Calculated properties

When N interstitial in a stack of monoclinic HfO2(010) between two TiN(001) electrodes with 7.5 more O per nm² (in the outermost atomic layer of the electrode at interface 1, areal density 9.4×10¹³ cm⁻²) is calculated with DFT-HSE06 (remark: one site in one model; only its sign was checked against measurements), the shift of the electron barrier (positive if the effective work function rises) is 0.10 eV.